DFT results

According to PBEsol, δ-AuSn (space group P63/mmc) ((11-20) in-plane biaxial strain of +3%, no out-of-plane cell relaxation) has a density of states within about 0.2 eV of the Fermi level of 0.337 states/eV per atom, a mean Fermi velocity of 11.17 10⁵ m/s, an energy relative to the unstrained cell of 23.07 meV/atom and a mean in-plane stress, positive in tension of 5.002 GPa.